Calculated properties

Formula	Symmetry	System	Method	Remark	Result	lab value
Hf(NMe2)4 adsorbed on bare monoclinic HfO2(001)	-	molecular adsorption, coverage 0.95 nm⁻²	r²SCAN+rVV10	partly dissociated, with a bond stretched by over 18%; the clean slab may have lower forms	Bader charge on the adsorbate (net, positive for electron loss) 0.17 e; E_vac(after adsorption) − E_vac(before adsorption) -1.02 eV	-
bare Pt(111)	-	reaction Mo(MeCp)(CO)2(NO) → Mo(MeCp)(CO)2* + NO* (Mo(MeCp)(CO)2(NO) = dicarbonyl(methylcyclopentadienyl)(nitrosyl)molybdenum), 1.07 nm² cell, gas at 10 Pa	transition-state theory on r²SCAN+rVV10	this method missed its lab check on sticking probabilities; its electronic state is in doubt; the product can fall back, so it assumes a further step that takes 1 s	log10 of the net turnover frequency in s⁻¹ at 150 °C, neglecting competing reactions 4.2; log10 of the net turnover frequency in s⁻¹ at 250 °C, neglecting competing reactions 4.0; log10 of the net turnover frequency in s⁻¹ at 350 °C, neglecting competing reactions 3.5; log10 of the net turnover frequency in s⁻¹ at 450 °C, neglecting competing reactions 3.0	-
the gas-phase reaction Sn(OMe)4 + HF → SnF(OMe)3 + MeOH	-	-	CCSD(T)//PBE0-D3(BJ)	not checked against measurements	enthalpy change of the reaction at 298 K -25.8 kJ/mol	-
dissociative attachment of a free electron to SnF3Br (gas phase, products SnF2Br⁻ and F)	-	-	ωB97M-V//ωB97X-D3(BJ)	not checked against measurements	thermochemical onset at 0 K 0.45 eV	-
5-layer stack of MoS2 in AbA BcB CaC BcB CaC stacking	-	site order: bottom to top, uppercase = anion	r²SCAN+rVV10	not checked against measurements	Eb per interface 22.13 meV Å⁻²	-
bare W(110)	-	reaction Hf(NMe2)4 → C8H23HfN4* + H* (by C-H scission; Hf(NMe2)4 = tetrakis(dimethylamido)hafnium) at a full inhibitor layer of trimethoxy(propyl)silane (bound by Si(nPr)(OMe)3 → SiC5H13O2* + CH2O* + ½ H2; 2.0 per nm²), less one molecule per cell,, 1.48 nm² cell	rev-vdW-DF2//r²SCAN+rVV10	not checked against measurements; the reference layer relaxed to a lower form	saddle-point energy relative to the isolated reactants -1.17 eV; activation barrier from the adsorbed state 0.39 eV; transition-state destabilization by the inhibitor (positive if raised), inhibited minus uninhibited surface at their respective best sites 1.87 eV; energy change of reaction from isolated reactants to adsorbed products -2.47 eV	-
substitutional Ti on Al sites at the NiAl(110)/O-terminated α-quartz SiO2(0001) coincidence interface	-	area per solute 1.74 nm², supercell with 15:8 surface cells, rotation angle 30°, in-plane strains in SiO2 of 2.9% and 0.8%	DFT-r2SCAN	not checked against measurements; an idealized interface, with no sites tried inside the SiO2; the partner has distorted; the conductor would break within itself first; the fracture surfaces are metastable; the bare oxygen-rich face may have a lower form	energy to move a solute from a substitutional site in bulk NiAl to the NiAl fracture surface (negative if bound) -0.10 eV	-
the gas-phase ion-pair formation e⁻ + FeCp(CO) → Fe(CO)⁺ + Cp⁻ + e⁻	-	-	r²SCAN-D4//ωB97X-D3(BJ)	not checked against measurements	thermochemical onset at 0 K 9.40 eV	-
single Cu adatom on Ru(0001) with Mn in a quarter of its top layer	-	-	RPBE	not checked against measurements; the added element's arrangement is assumed	adatom migration barrier for hopping in the most favourable direction 0.245 eV	-
Al(N(CH3)2)3 adsorbed on Al/Rh-terminated RhAl(110)	-	-	detailed balance with unit sticking on RPBE//rev-vdW-DF2	the same calculation in rev-vdW-DF2 missed its lab check on binding energies	log₁₀ of the desorption rate coefficient in s⁻¹ at 200 °C 10.7; log₁₀ of the desorption rate coefficient in s⁻¹ at 300 °C 12.2; log₁₀ of the desorption rate coefficient in s⁻¹ at 400 °C 13.1	-
amorphous mixed oxide of indium, gallium and zinc in the atomic proportions 3:1:1	-	O atom (bonded to 4 In; 2.82 Å from the defect) at an O vacancy (charge +2; the missing O was bonded to 3 In and 1 Ga; nearest metals Ga at 2.1 Å, In at 2.5 Å, In at 2.5 Å, In at 2.7 Å and In at 3.3 Å)	HSE06 on r²SCAN geometries	such values missed their lab check; a learned potential made the glass	¹⁷O NMR quadrupolar coupling parameter C_Q 3.76 MHz	-
amorphous indium gallium oxide with an atomic In:Ga ratio of 1:5	-	O atom (bonded to 1 In and 2 Ga; 2.55 Å from the defect) at interstitial H (charge -1; as H on metal; nearest metals Ga at 1.7 Å, In at 2.3 Å, Ga at 2.5 Å, In at 2.8 Å and In at 3.1 Å)	LAK on r²SCAN geometries	such values missed their lab check; a learned potential made the glass; usually not the lowest form at this charge	¹⁷O NMR quadrupolar coupling parameter C_Q 3.52 MHz	-
gaseous Hf(SH)2⁺	-	doublet, cation of: bis(sulfanyl)hafnium	ωB97X-D3(BJ)	-	zero-point energy correction 0.466 eV; harmonic wavenumber of the lowest-frequency vibration 95 1/cm; highest harmonic frequency 2660 1/cm	-
fcc-Rh(111)/S/fcc-Rh(111) with an interfacial S areal density of 3.6 nm⁻²	-	stack order bottom → top, close-packed atomic rows parallel, both electrodes aligned	PBEsol + Landauer transport	the same calculation in r2SCAN missed its lab check on sharp joins of pure metals; an idealized interface	area-specific resistance 0.298 fΩ m²; electron reflection coefficient R (mean) 39.2 %; Landauer conductance per unit area 1.317 ×10¹⁵ S/m²	-
substitutional Au on the Ti site in amorphous Ti42C17N41	-	site-averaged	RPBE on r²SCAN geometries	not checked against measurements; a learned potential made the glass; some hops don't start from their lowest state; only 2 sites gave a value; sites were chosen for an easy hop of the host's atom	Em into a neighbouring V_Ti 0.21 eV	-
cubic yttrium oxide	Ia-3, #206	Ti_Y, lattice site of multiplicity 8 and Wyckoff letter a, bonded to 6 O, bond lengths averaging 2.28 Å	DFT-HSE06	a further charge may be stable; this method missed its lab check	most positive stable charge state 1 e	-
isolated neutral Ca–Tc atom pair	-	lowest state found, referenced to the free atoms	scalar-relativistic MP2	not checked against measurements	interaction energy at a separation of 0.3 Å 6027.3 eV; interaction energy at a separation of 0.35 Å 4126.5 eV; interaction energy at a separation of 0.4 Å 2857.8 eV; interaction energy at a separation of 0.45 Å 2049.8 eV; interaction energy at a separation of 0.5 Å 1511.6 eV; interaction energy at a separation of 0.6 Å 870.3 eV	-
glassy In2O3	-	In atom (bonded to 4 O; to 5 O without the defect; 2.36 Å from the defect) at an O vacancy holding one H (charge +1; as H on metal; the missing O was bonded to 4 In; nearest metals In at 2.2 Å, In at 2.2 Å, In at 2.4 Å, In at 2.6 Å and In at 3.6 Å)	LAK on r²SCAN geometries	such values missed their lab check, which had only other elements; a learned potential made the glass; includes a lasting rearrangement of the glass; the sign means little, as η is near 1	¹¹⁵In quadrupolar coupling constant C_Q 229 MHz	-
V_O + 2 H near the amorphous SiO2/amorphous InGaZnO4 interface, model 2	-	z = 0.5 Å into amorphous SiO2, with z = 0 at interface 2	DFT-r2SCAN	one site in one model; the passivant doesn't stay bonded at the defect; this method missed its lab check	O-H bond length, charge state +4 0.964 Å; ωe of the O-H stretch, charge state +4 3774 1/cm; anharmonic O-H stretch vibration wavenumber, q = +4 3601 1/cm; harmonic O–D stretching frequency, charge state +4 2747 1/cm; anharmonic O-D stretching frequency, charge state +4 2655 1/cm	-
single Cs atom on freestanding monolayer h-BN with a tetravacancy (one B and its three nearest neighbours missing)	-	-	r²SCAN+rVV10	this method missed its lab check	Eb at the lowest-energy site, relative to the free atom (positive = bound) 1.05 eV; energy at the top of the pass-through barrier, relative to the atom far from the sheet 5.84 eV; formation energy at the most stable site, referenced to bulk Cs -0.27 eV; energy change on moving one Cs atom from the bulk to the transition state for crossing the sheet 6.61 eV; ΔE_min (ref. adatom on pristine sheet) -0.77 eV; energy at the top of the pass-through path measured from the adatom state on the pristine monolayer 6.11 eV	-
SiO2/Si0.75Ge0.25(001) system with the in-plane lattice parameter fixed to that of Si	-	Ge atom (bonded to 4 Si at 2.41 to 2.66 Å; 2.4 Å from the defect's centre; 2.3 Å into the Si0.75Ge0.25 from the interface) at a Ge vacancy (charge 0; 0.5 Å into the Si0.75Ge0.25 from the interface) in a stack	r²SCAN ΔSCF on HSE06 geometries	atoms' shifts narrowly missed their lab check; one small model of the interface; the alloy is an ordered stand-in; atoms move off their sites	EB(Ge 2p) − ⟨EB⟩(Ge 2p inside defect-free Si0.75Ge0.25) 0.00 eV	-
an isolated pair of neutral H and Mo atoms	-	lowest electronic state found, head-on collision, by centre-of-mass energy	scalar-relativistic MP2	not checked against measurements	distance of closest approach at 1 eV 1.201 Å; distance of closest approach at 3 eV 1.112 Å; distance of closest approach at 10 eV 0.941 Å; distance of closest approach at 30 eV 0.739 Å; distance of closest approach at 100 eV 0.519 Å; distance of closest approach at 300 eV 0.3382 Å	-
amorphous InGaZnO4 with 6.9 OH per nm²	-	etch step *Ga + *OH + HF(g) + NH3(g) → *Ga-F + H2O(g) + NH3(g) (HF turning OH into H2O, with NH3 as the proton's relay, with its F going to Ga), 1.16 nm² cell	HSE06-D3(BJ)//r²SCAN+rVV10	not checked against measurements; one patch of a glass that a learned potential made; the surface is metastable, as it has a lower form	co-adsorption energy of both molecules before reaction (negative if bound) -1.47 eV; net reaction energy including product desorption, relative to the separated reactants -0.34 eV; most favorable ΔEr among the sites examined, with reactants and products both at infinite separation -0.36 eV	-
InCl3 adsorbed on bare α-Al2O3(0001)	-	coverage 0.73 per nm², intact	rev-vdW-DF2//r²SCAN+rVV10	not checked against measurements; counts from the monomer, though the vapour can be largely dimers	adsorption energy E_ads (negative = exothermic) -4.47 eV	-
interstitial H in amorphous In-Ga-Zn oxide (In:Ga:Zn = 2:3:1)	-	174-atom sample no. 7, Fermi level at the conduction band minimum, against ½H2	DFT-r2SCAN	a learned potential made the glass; the activation energy is too high, to judge by measurements	sum of the lowest formation energy and the long-range migration barrier, charge +1 0.14 eV	-
dissociative attachment of a free electron to SiHBr (gas phase, products SiH⁻ and Br)	-	-	PBE0-D3(BJ)//ωB97X-D3(BJ)	not checked against measurements	thermochemical onset at 0 K 2.40 eV	-
gas-phase dissociative ionization e⁻ + Rh(EtCp)(CO) → Rh(EtCp)⁺ + CO + 2 e⁻	-	-	PBE0-D3(BJ)//ωB97X-D3(BJ)	not checked against measurements; a ground state's spin is unsure	thermochemical onset at 0 K 8.36 eV	-
H-containing amorphous SiBCN (8 at.% H, simulated as Si28B24N54C8H10)	-	reaction B-N + H2 → B-H + H-N of one molecule with one B-N bond, at one 1.46 Å bond selected for its low-energy transition state, attacked B coordinated to 1 N and 2 C, leaving N to 1 B and 2 Si at 98° and 130° to that bond	PBE0-D3(BJ) on r²SCAN+rVV10 geometries	the glass is a bond-switching model; this glass's gap and easiest reactions may be those of defects	calculated Γ-point band gap of the cell before the molecule is introduced 3.82 eV; calculated supercell band gap at Γ with the unreacted molecule nearby 3.82 eV	-
Si0.5Ge0.5(100), with OH on each dimer's Si and H on its Ge, on alternate sides of the row	-	reaction OH* + aniline → NHPh* + H2O, 1.22 nm² supercell	rev-vdW-DF2//r²SCAN+rVV10	not checked against measurements; one random arrangement of the alloy	energy change of reaction from isolated reactants to adsorbed products -0.47 eV; energy of the separated products relative to the separated reactants 0.15 eV; ΔE_des (gaseous product) 0.62 eV	-
Mo(110), with half a layer of O in threefold hollows (2×1)	-	S atom (bonded to H and C, and to 2 Mo of the surface) of intact adsorbed EtSH, coverage 0.89 per nm²	PBEsol ΔSCF on r²SCAN+rVV10 geometries	its lab check passed, but had no case like this; at best metastable, as a reacted form is lower	S 2p3/2 core-level binding energy relative to EF (calibrated against one experimental peak) 163.89 eV	-
zinc-blende indium antimonide	F-43m, #216	Ru_In, each chemical potential set to the energy per atom of the pure element	r²SCAN+rVV10 with HSE06 band edges	an unsure finite-size correction; not checked against measurements	formation energy ΔEf with the Fermi level at the center of the bandgap 2.14 eV; defect charge state q (EF at midgap) 1 e	-
wurtzite beryllium oxide	P63mc, #186	-	PBEsol (partly with r²SCAN force constants) + Boltzmann transport (3- and 4-phonon and isotope scattering)	not checked against measurements	phonon thermal conductivity normal to the c-axis at 300 K 367 W m⁻¹ K⁻¹; lattice thermal conductivity along the c axis at 300 K 379 W m⁻¹ K⁻¹	thermal conductivity = 270 W/(m K) (ceramic, 298 to 573 K)